We ran DFT (r2SCAN) on Fe2Pt3Zn [P4/mmm] and found that its mean Fe Bader volume is 10.0 Å^3, its mean Pt Bader volume is 17.9 Å^3 and its mean Zn Bader volume is 10.2 Å^3.